Calculated properties

Task: estimate the rev-vdW-DF2 result for RuCl2(CO)3 on Ru(0001) with 9.8 preadsorbed H atoms per nm² (slab cell with a surface area of 1.02 nm²) (remark: this method missed its lab check on clean surfaces; an adsorbed state may be short-lived; it may split as it lands).
Answer: adsorption energy relative to that on the clean surface (positive = destabilized) 1.22 eV